First-principles data

When three-step thermal ALD of CoSi using CoCl<sub>2</sub>(TMEDA) followed by SiHCl<sub>3</sub> and then H<sub>2</sub> on the Co/Si-terminated (100) face of CoSi (doses: 10 Pa for 2 s then 100 Pa for 10 s then 100 Pa for 10 s, with 5 s purges, tmeda: tetramethylethylenediamine) is calculated with a mean-field microkinetic model on r2SCAN+rVV10//rev-vdW-DF2 (worse than guessing on published processes) (remark: this model missed its lab check; growth from the precursor alone may be false; the precursor already loosens a ligand as it lands; the model has no sink for the precursor's carbon, so any that stays limits growth; some by-products' volatility is assumed; the slab's lower magnetic state isn't used; self-limited growth, off the film's composition; the amount may depend on the film's assumed reach), the net number of Co atoms deposited per unit area per cycle at 400 °C is 14 atoms/nm² and the net number of Si atoms deposited per unit area per cycle at 400 °C is 24 atoms/nm².
We ran a mean-field microkinetic model on RPBE//rev-vdW-DF2 (worse than guessing on published processes) on the CoSi<sub>2</sub> film grown by thermal ALD from successive CoCl<sub>2</sub>, SiH<sub>4</sub> and H<sub>2</sub> exposures, in that order, on Si-terminated CoSi<sub>2</sub>(111) (doses: 10 Pa for 2 s then 100 Pa for 10 s then 100 Pa for 10 s, with 5 s purges) (remark: this model missed its lab check; growth from the precursor alone may be false; some by-products' volatility is assumed; saturation is unsure, as dense layers rebuild the surface; self-limited growth; the amount may depend on the film's assumed reach) and found that its net number of Co atoms deposited per unit area per cycle at 300 °C is 29 atoms/nm², its net number of Si atoms deposited per unit area per cycle at 300 °C is 57 atoms/nm², its net number of Co atoms deposited per unit area per cycle at 400 °C is 28 atoms/nm² and its net number of Si atoms deposited per unit area per cycle at 400 °C is 56 atoms/nm².